Formula & Symmetry & System & Functional & Remark & Result \\
\hline
amorphous form of InGaZnO$_4$ & - & O atom (bonded to 2 In, 1 Ga and 1 Zn at 2.02 to 2.27 Å), defect-free, quenched sample 7 & HSE06 on r2SCAN geometries & such values missed their lab check; a learned potential made the glass & electric quadrupole coupling constant C_Q of the O-17 nucleus 3.04 MHz \\
the gas-phase reaction InCp + NH3 → In(NH2) + CpH & - & - & transition-state theory on PBE0-D3(BJ) & not checked against measurements; the saddle lies below the separated products; the barrier from the reactants' complex may be much higher & log10(k$_{obs}$/s⁻¹) under pseudo-first-order conditions, 100 Pa co-reactant, 200 °C -7.7; log10(k$_{obs}$/s⁻¹) under pseudo-first-order conditions, 100 Pa co-reactant, 300 °C -5.8; log10(k$_{obs}$/s⁻¹) under pseudo-first-order conditions, 100 Pa co-reactant, 400 °C -4.4 \\
indium gallium oxide (amorphous, 1 In per 2 Ga) & - & O atom (bonded to 1 In and 3 Ga; to 3 Ga without the defect; 2.43 Å from the defect) at an O vacancy holding one H (charge -1; as H on metal; the missing O was bonded to 4 Ga; nearest metals Ga at 1.7 Å, Ga at 2.0 Å, Ga at 2.2 Å, Ga at 2.2 Å and Ga at 3.3 Å) & r2SCAN & not checked against measurements; a learned potential made the glass; it may ionize in a larger cell; metals trap two of the electrons, and in HSE06 such forms are almost never as stable as charge +1; without the cell's charged background, about 0.2 eV higher per unit of positive charge; with the core hole its sign may differ & O 1s binding energy shift without final-state effects, relative to the O average in the defect-free film 0.44 eV; initial-state O 1s core-level binding energy shift relative to the same atom in the defect-free structure 0.35 eV \\
pristine TiN(100) & - & reaction PhCOOH → C7H5O2* + H* (by O-H scission, with the H going to the surface's N; PhCOOH = benzoic acid), 1.16 nm² cell & RPBE//r2SCAN+rVV10 & not checked against measurements & reaction energy with the products still adsorbed, referenced to the separated reactants -0.06 eV \\
gaseous ReO(OH)⁺ & - & quartet, cation of: hydroxooxorhenium & ωB97M-V//ωB97X-D3(BJ) & the doublet is spin-contaminated, so the true gap may differ much & change in electronic energy from quartet to doublet 0.46 eV \\
EtCpH adsorbed on Ru/Si-terminated CsCl-type RuSi(110) & - & EtCpH: 1-ethylcyclopentadiene & r2SCAN+rVV10//rev-vdW-DF2 & the same calculation in rev-vdW-DF2 missed its lab check & E$_{ad}$ (negative = bound) -1.57 eV; formation energy relative to CH$_4$(g) and H$_2$(g) 6.45 eV \\
single Mo atom on suspended pristine single-layer 1H-MoS$_2$, 2% biaxial tension applied & - & - & r2SCAN+rVV10 & not checked against measurements; assumes that the spin changes freely & permeation barrier across the sheet, referenced to the lowest-energy site 2.16 eV \\
orthorhombic Si$_2$N$_2$O & Cmc2$_1$, orthorhombic & substitutional fluorine impurity at the oxygen site, in its lowest form at each charge & DD-r2SCAN & not checked against measurements & lowest principal value of the force dipole tensor at defect charge q = -1, Fermi level at the top of the valence band (positive when it dilates the crystal) -10.7 eV; P$_2$ (principal elastic dipole components ordered P$_1$ ≤ P$_2$ ≤ P$_3$, positive = expansive), q = -1, E$_F$ = E$_{VBM}$ -1.8 eV; P$_{max}$(q = -1, E$_F$ = E$_{VBM}$), largest eigenvalue of the elastic dipole tensor (positive = expansion) 1.6 eV \\
clean (111) surface of rhodium with adsorbed chlorotrimethylsilane & - & coverage 1.01 per nm², reacted: split into SiC2H6 (on Rh), CH3 (on Rh) and Cl (on Rh), 1 Si-C and 1 Si-Cl bonds opened & r2SCAN+rVV10 & this method missed its lab check; other products may be lower & adsorption energy of the reacted state relative to the gas-phase molecule (negative if exothermic) -2.03 eV \\
surface reaction CH$_3$OH_ads → CH$_2$OH_ads + H_ads on Mo(110) with 10.7 × 10¹⁴ cm⁻² of preadsorbed F & - & 1.12 nm² cell & harmonic transition-state theory on optB88-vdW//rev-vdW-DF2 & the same calculation in rev-vdW-DF2 missed its lab check on clean surfaces' barriers; the layer has a lower arrangement that the search missed; the barrier may be too high, as the path starts above the reactants' lowest state; counts from the reactant's rearranged layer; the top may be too high, as its layer is in a higher form than the reactant's; any barrier to entering the layer is left out & log10 of the reactive sticking probability at 300 °C, assuming no blocking by the layer -5.3 \\
(10$\bar{1}$0) surface of AlN with one NH$_2$ group bonded to each outermost aluminum and one hydrogen atom to each outermost nitrogen & - & band of the antisymmetric N-H stretch of weakly hydrogen-bonded NH2 bonded to Al and Hf (one mode per cell) at the reacting site after the step N-H* + Hf(NMe2)4 → N-Hf(NMe2)3* + HNMe2, 0.9 nm² cell & rev-vdW-DF2 & the product may have lower forms & harmonic frequency 3321 cm^-1 \\
hydrogenated amorphous SiCN with 39 atomic percent hydrogen (simulated as Si$_{36}$N$_{22}$C$_{28}$H$_{54}$) & - & one N2 molecule, at one cell's lowest site, centred 2.75 Å from the nearest atom of the undisturbed glass, closest contact N to H 2.67 Å & PBE0-D3(BJ) on r2SCAN+rVV10 geometries & not checked against measurements; the glass is a bond-switching model & incorporation energy relative to the isolated gas species (negative if bound) -0.26 eV \\
OH-terminated MgO(111) with a bridging OH density of 13.1 nm⁻² & - & Hf atom (in C6H18HfN3; bonded to 3 N, and to 3 O of the surface) of the adsorbed product of the step O-H* + Hf(NMe2)4 → O-Hf(NMe2)3* + HNMe2, coverage 1.09 per nm² & PBEsol ΔSCF on r2SCAN+rVV10 geometries & its lab check passed, but had no case like this; its calibration, in a metal, may not carry over; the product may have lower forms; less sure for a transition metal in a compound & E$_B$(Hf 4f7/2) (adsorbate-free surface E$_{vac}$ = 0, calibrated to one experimental line) 17.82 eV \\
R3m InGaZnO$_4$ with 25% of the Ga atoms replaced by Ta (3.1×10²¹ cm⁻³) & - & crystal with Ga and Zn in separate layers, periodic array of neutral dopants, at the undoped r2SCAN lattice, no spin-orbit coupling & HSE06 on r2SCAN geometries & not checked against measurements & calculated undoped band-gap energy E$_{g0}$ 2.996 eV \\
amorphous SiO$_2$ surface bearing 4.1 OH groups per nm² & - & reaction [C4H11O2Si]* + Mo(CO)6 → [C4H11O2Si]Mo(CO)5* + CO at a full inhibitor layer of butyltrihydroxysilane (bound by Si(nBu)(OH)3 + H* → SiC4H11O2* + H2O; 2.8 per nm²), 1.45 nm² cell & r2SCAN+rVV10 & an unconfirmed saddle; one patch of a glass that a learned potential made; the slab has a lower form & Bader partial charge on the reacting O atom in the transition-state structure -1.50 e; Bader partial charge on the reacting Mo atom in the transition-state structure 1.47 e; Bader partial charge on the reacting C atom in the transition-state structure 1.12 e \\
unsupported (110) nanosheet comprising 2 cationic layers of t-Hf$_{0.5}$Zr$_{0.5}$O$_2$ (P42/nmc) & - & indexed on a 3.6 × 3.6 × 5.2 Å cell, Hf and Zr in alternate planes, bare, held to its symmetry & LDA on r2SCAN+rVV10 geometries & not checked against measurements; keeps its phase only while its symmetry is held & surface energy γ (mean of both faces) 3.20 J m⁻²; ΔE vs. bulk monoclinic (P21/c) 2707.4 meV per cation; vacuum-level difference ΔE$_{vac}$ between the two sides (absolute value) 0.00 eV \\
reaction Cu(hfac)2* → Cu(CF3C(O)CC(CF3)O)(hfac)* + H* on Al-terminated θ-CuAl2(001) precovered with 3.8 C2H5 per nm² & - & 1.83 nm² cell, hfac: hexafluoroacetylacetonate & rev-vdW-DF2 & this method missed its lab check on clean surfaces' barriers; the barrier may be too high, as the path starts above the reactants' lowest state; the layer rearranges into a higher form than its reference, and a lower one may exist & transition-state energy referenced to the vapour-phase reactant -1.99 eV \\
SiGe (F-43m) with B on 1.56% of the Ge sites (3.7×10²⁰ cm⁻³) & - & ordered alloy, periodic array of neutral dopants, at the undoped r2SCAN lattice, no spin-orbit coupling & LAK on r2SCAN geometries & not checked against measurements & calculated undoped band-gap energy E$_{g0}$ 1.111 eV \\
AlH$_2$(N(CH$_3$)$_3$) on NiAl(110), mixed Al/Ni termination & - & - & rev-vdW-DF2 & - & Bader charge on the adsorbate (net) 0.69 e; Δφ on adsorption at 0.94 nm² per adsorbate -1.64 eV; highest-frequency harmonic mode of the adsorbate 3050 cm^-1 \\
SrTiO$_3$–LaAlO$_3$ perovskite superlattice with (111) orientation & - & 3 and 1 cation planes in turn, stress-free, space group P1, pseudocubic axes a ≤ b ≤ c & LDA & the same calculation in PBEsol on the r2SCAN+rVV10 structure missed its lab check & optical relative permittivity parallel to a 5.64; ε^∞_bb 5.67; high-frequency dielectric constant along c 5.72 \\
monoclinic InAl$_7$N$_8$ & Cm, monoclinic & substitutional antimony impurity at the aluminum site, an ordered alloy, on the 2a site with 4 N neighbours at a mean 1.91 Å & G₀W₀@r2SCAN + r2SCAN relaxation energies & the host's gap may be too narrow; not converged with the cell's size; not checked against measurements & charge-state transition level (2+/+) referenced to the VBM 2.94 eV; charge-state transition level (+/0) referenced to the VBM 3.02 eV \\
gas-phase reaction Fe(Me-amd)3 → Fe(Me-amd)2 + Me-amd & - & Me-amd: N,N'-dimethylacetamidinato & a collision-limit estimate on r2SCAN-D4//PBE0-D3(BJ) & not checked against measurements; a ground state's spin is unsure & maximum possible log10 k∞ at 200 °C, k∞ in s⁻¹ -3.7; maximum possible log10 k∞ at 300 °C, k∞ in s⁻¹ 0.5; maximum possible log10 k∞ at 400 °C, k∞ in s⁻¹ 3.4 \\
W(N(CH3)2)2 adsorbed on Si-terminated tetragonal WSi2(112) & - & - & rev-vdW-DF2 & - & Bader charge on the adsorbate (net) -1.09 e; Δφ on adsorption at 1.24 nm² per adsorbate -1.05 eV; highest-frequency harmonic mode of the adsorbate 3021 cm^-1 \\
chlorine adatom on silicon (111) whose top-layer atoms each carry one hydrogen atom & - & coverage 0.87 per nm² & ωB97M-V//r2SCAN+rVV10 & not checked against measurements; a bond of the surface opens & energy of adsorption, negative when adsorption is favorable -1.38 eV; adsorption energy referenced to half a gas-phase Cl$_2$ molecule -0.13 eV \\
hydrolysis of the Si–C bond in Si(CH$_2$SiH$_3$)F$_2$-CH$_2$SiH$_3$ (a cluster model of SiC or SiCO) by water in aqueous solution & - & 3 further explicit waters, in pure water, an alternative to the lowest path found, associative path & PBE0-D3(BJ)/SMD//B3LYP-D4 & this method missed its lab check & Gibbs free energy barrier at 25 °C (largest rise from the reactants or any preceding minimum) 169.2 kJ/mol \\
O-site vacancy in 1:1 Ga:Zn amorphous oxide (cation atomic ratio) & - & mean over samples & HISS & a learned potential made the glass; not checked against measurements & E$_C$ − ε(+2/0) with each charge state at its lowest-energy site 0.37 eV \\
CH$_2$CCHCCH surface species on a RuAl(100) slab with aluminum termination & - & - & rev-vdW-DF2 & - & shortest C–Al bond length between adsorbate and surface 2.06 Å; shortest C–Ru bond length between adsorbate and surface 2.15 Å; intramolecular C–H bond length of the adsorbed species 1.10 Å; longest C-C bond length in the adsorbate 1.46 Å \\
isolated system of one neutral neon atom and one neutral copper atom & - & lowest electronic state found, head-on collision, by centre-of-mass energy & scalar-relativistic CCSD(T) & not checked against measurements & r$_{min}$ at 1000 eV 0.4125 Å; r$_{min}$ at 3000 eV 0.270 Å \\
isolated system of one neutral argon atom and one neutral cesium atom & - & lowest electronic state found, relative to the separate atoms & scalar-relativistic LDA & not checked against measurements & interaction energy at a separation of 2 Å 7.053 eV; interaction energy at a separation of 2.2 Å 3.591 eV; interaction energy at a separation of 2.4 Å 1.751 eV; interaction energy at a separation of 2.6 Å 0.805 eV; interaction energy at a separation of 2.8 Å 0.339 eV; interaction energy at a separation of 3 Å 0.120 eV \\
isolated system of one neutral lithium atom and one neutral platinum atom & - & lowest electronic state found, relative to the separate atoms & scalar-relativistic r2SCAN & not checked against measurements & interaction energy at a separation of 0.4 Å 728.4 eV; interaction energy at a separation of 0.45 Å 520.6 eV; interaction energy at a separation of 0.5 Å 379.2 eV; interaction energy at a separation of 0.6 Å 211.5 eV \\
polar orthorhombic (Pca21) HfO2 with Sr on 3.12% of the cation sites and compensating vacancies on 1.56% of the O sites & - & stress-free, one quasi-random Hf31SrO63 cell, uniform polarization reversal through the tetragonal structure & r2SCAN+rVV10 & - & mean anion shift relative to the cation sublattice 0.535 Å; path-averaged dynamical charge of the anion -1.95 e \\
cubic C & Fd$\bar{3}$m, cubic & beryllium substitutional, in its lowest form at each charge & DD-r2SCAN & - & isotropic elastic dipole in charge state -2 with the Fermi level at the VBM (positive for lattice expansion) 11.9 eV \\